First-principles data

| Formula | Symmetry | Theory | Shear modulus [GPa] | Young's modulus [GPa] |
|---|---|---|---|---|
| Mg6HgIn | No. 187 | r²SCAN | 20 | 54 |
| Sc3W2Si4 | No. 62 | r²SCAN | 102 | 251 |
| VO2 | No. 61 | r²SCAN | 96 | 250 |
| Hf9Os4B | P63/mmc | r²SCAN | 72 | 191 |
| Cs2Cd3TeS3 | No. 33 | r2SCAN+rVV10 | 11 | 28 |
| Zn19Hf20N40 | No. 8 | r²SCAN | 85 | 222 |
| Ti2Be17 | R-3m | r²SCAN | 157 | 337 |
| VFeB6 | No. 59 | r²SCAN | 202 | 487 |
| LiGeNbO5 | No. 62 | r²SCAN | 51 | 131 |
| Ru3Zn2Si | P-3m1 | r²SCAN | 99 | 260 |
| ReRuAlSi2 | No. 107 | r²SCAN | 153 | 377 |
| LaMoO5 | No. 2 | r²SCAN | 42 | 113 |
| Li4CaW3O12 | No. 13 | GGA-PBEsol | 42 | 106 |
| As6S5 | No. 1 | r2SCAN+rVV10 | 5 | 13 |
| BaAc2GeSe2 | Pmma | r2SCAN+rVV10 | 31 | 78 |
| Zr2Ta3Hg2C4 | No. 164 | GGA-PBEsol | 94 | 243 |